WPtPd (Imm2), (100) surface, 4.1 Å film by MACE-MPA-0 (machine-learned potential) -> specific surface energy 2.72 J m⁻²
SnGe3 (tin germanide) (P-4m2, tetragonal), neutral germanium interstitial, 32-atom supercell by rev-vdW-DF2 -> electronic density of states near the Fermi level (within about 0.4 eV) 0.256 states/eV per atom
SnGe2SiO8 (P-1) by WC -> volume per atom 9.9 A^3/atom
tungstenite (tungsten disulfide) (P6_3/mmc, hexagonal), bromine atom occupying a sulfur lattice site, 25% Br-doped, under +2.4% (0001) epitaxial strain by PBE+D3(BJ) -> unit-cell parameter a 3.229 Å, cell length c 12.61 Å, mean dopant-site bond length (CN = 3) 2.704 Å, ΔV_atom/V_atom 4.753 %
wurtzite copper(I) chloride (P6_3mc, hexagonal), (10-10) facet, 6.6 Å thick film by vdW-DF -> E_vac − E_VBM 5.40 eV
TaSSe (P63mc) by PBE+D3(BJ) -> electronic density of states near the Fermi level (within about 0.2 eV) 0.794 states/eV per atom
cadmium selenide, slab cut parallel to the (10-10) plane, t ≈ 15 Å, outermost Se atoms replaced with Te by PBE+D3(BJ) -> E_vac − E_VBM 5.03 eV
AlB3N4, atomically thin sheet by MS2 (remark: doubtful: it includes the strain energy of another functional's geometry) -> alloy formation energy referenced to the corresponding BN and AlN sheets 277.8 meV atom⁻¹